Simulation summary

Task: estimate the r2SCAN result for SnSi7 (space group P-43m, #215).
Answer: elastic shear modulus 60 GPa and Young's modulus 145 GPa